Calculated properties

BEEF-vdW run on Ni7Zn (space group Fm-3m, No. 225), Fe_{Ni} center (next to 12 Ni), substitution level 1/28 finished: N(E) within ~0.4 eV of EF = 1.254 states/eV per atom, spin polarization near the Fermi level = -50.21 %, total spin magnetic moment of the cell = 15.35 μ_B, highest spin magnetic moment among all atomic sites = 2.784 μ_B